First-principles data

Formula  Space group  System  Theory  Result
Ca6O8Sn  Fm-3m  Sn 3d level, reference: white tin, in space group 141  r²SCAN  binding energy from the valence band top 483.84 eV; binding energy shift -1.06 eV; initial state part of the shift -2.96 eV; screening part of the shift 1.90 eV
O6Sc3Y  Ia-3  O 1s level  HSE  binding energy from the valence band top 526.23 eV
In4Te3  Pnnm  In 3d5/2 level  HSE  binding energy from the valence band top 441.77 eV
weberite-type La3O7Ta  -  Ta 4f7/2 level  HSE  binding energy from the valence band top 22.74 eV
rhombohedral FOY  -  O 1s level  HSE  binding energy from the valence band top 525.89 eV
InKO  C2/m  O 1s level, reference: IrO2, in space group 136  r²SCAN  binding energy from the valence band top 529.32 eV; binding energy shift -0.68 eV; initial state part of the shift -1.45 eV; screening part of the shift 0.77 eV
orthorhombic N5Ta3  -  N 1s level, reference: TiN, in space group 225  r²SCAN  binding energy from the valence band top 395.11 eV; binding energy shift -2.06 eV; initial state part of the shift -2.54 eV; screening part of the shift 0.48 eV
rutile SnO2  P42/mnm  O 1s core level  HSE  binding energy from the valence band top 526.90 eV
n = 2 Ruddlesden–Popper O7Sr3Ti2  -  O 1s level, reference: IrO2, in space group 136  r²SCAN  binding energy from the valence band top 527.68 eV; binding energy shift -2.32 eV; initial state part of the shift -3.55 eV; screening part of the shift 1.24 eV
AsGa4P3  P-43m  P 2p3/2 level  HSE  binding energy from the valence band top 128.09 eV
Ba2O5W  Pnma  O 1s level  HSE  binding energy from the valence band top 526.45 eV
AgAlS2  P3m1  Ag 3d core level, reference: silver, in space group 225  r²SCAN  binding energy from the valence band top 367.37 eV; binding energy shift -0.93 eV; initial state part of the shift -1.87 eV; screening part of the shift 0.94 eV